[LAK on r2SCAN geometries] melt-quenched amorphous InGaZnO4 (quench rate 270 K/ps), O atom (bonded to 1 In, 1 Ga and 1 Zn at 1.82 to 2.11 Å), defect-free, quenched sample 7 (remark: such values missed their lab check; a learned potential made the glass): ¹⁷O C_Q = 3.69 MHz